Calculated properties

Ge(111) with one H on every top Ge atom after H→Cl exchange of 2.4 per nm² (1.25 nm^2 surface supercell) was studied in r2SCAN+rVV10, where its mean atoms-in-molecules (AIM) charge by Bader partitioning for added Cl with Ge coordination number 1 equals -0.57 e and its mean Cl-Ge bond distance for added Cl coordinated to 1 Ge equals 2.192 angstrom. Within r2SCAN+rVV10, AlN(0001) after 2.0 HF per nm² adsorb on a surface having three Al–NH2 and one Al–NH3 per four top-layer Al atoms (1.00 nm^2 surface supercell) (remark: the polar slab has an unscreened field) is found to have a mean atoms-in-molecules (AIM) charge by Bader partitioning for added F with Al coordination number 1 of -0.90 e and a mean F-Al bond distance for added F coordinated to 1 Al of 1.711 angstrom.